Computed values

Within DFT-PBEsol, Hf1 O4 S4 Ti3 (space group Cmmm, orthorhombic) (remark: doubtful: it includes the strain energy of another functional's geometry) is found to have a mixing energy relative to HfTi₃O₈ and HfTi₃S₈ in the Cmmm structure of 121.3 meV/atom. Experiment gives Y2O3 (Ia-3) an electron affinity of 1.84 eV. The (0001) face of yttrium oxide (Y₂O₃) (space group R3̄c, rhombohedral) (film 7.5 angstroms in thickness) was studied in DFT-PBE, where its conduction band minimum below the vacuum level equals 1.40 eV. Within DFT-PBE, a L12 PtNi₃(111) slab (space group Pm3̄m, cubic) (film 6.3 angstroms in thickness) (remark: doubtful) is found to have a DOS within ~0.2 eV of EF of 1.820 states/eV per atom. Within PBE+D3(BJ), a Cd1 Hg1 S2(100) slab (space group Pmn2₁, orthorhombic) (film 12.7 angstroms in thickness) is found to have a conduction band minimum below the vacuum level of 4.59 eV.